Ca₃RhIn (Fmmm) / r2SCAN / average volume of calcium atoms by Bader partitioning: 16.2 Å³ / average volume of rhodium atoms by Bader partitioning: 38.7 Å³ / average volume of indium atoms by Bader partitioning: 47.5 Å³